Formula, Symmetry, Functional, Result
triclinic CsPaH₂Br₈, #2, r2SCAN+rVV10, field gradient Vzz (Cs) -1.49 ×10²¹ V/m²; field gradient's asymmetry (Cs) 0.81; quadrupole coupling size (Cs) 0.123 MHz; highest NQR line (Cs) 0.025 MHz; field gradient Vzz (Pa) -3.68 ×10²¹ V/m²; field gradient's asymmetry (Pa) 0.94
monoclinic Ba₂GeBiAs, #11, r2SCAN+rVV10, mean Bader charge (Ba) 1.30 e; mean Bader charge (Ge) -0.34 e; mean Bader charge (Bi) -0.91 e; mean Bader charge (As) -1.35 e
monoclinic Ag₃IrF₇, #8, r²SCAN, effective density of valence states at 300 K 2.3e+20 per cm³; distance to the next valence band of its spin 0.13 eV; distance to the valence top of the other spin 0.16 eV
RbV3Sb5, P6/mmm, r2SCAN+rVV10, magnetisation 0.024 T; spin polarisation at Fermi level 34 %